Computed values

TiCo$_2$Al$_3$ (space group P-3m1) by MACE-MPA-0 (machine-learned potential) → bulk modulus B 108 GPa
Tl$_2$CdSe$_2$O$_6$ (space group R-3m) by MACE-MPA-0 (machine-learned potential) → bulk modulus B 49 GPa
ordered Na$_{0.5}$Li$_{0.5}$BO$_2$ (space group C2) by MACE-MPA-0 (machine-learned potential) → bulk modulus B 150 GPa
Al3P2N (space group Cmc21) by DFT (PBEsol) → bulk modulus B 114 GPa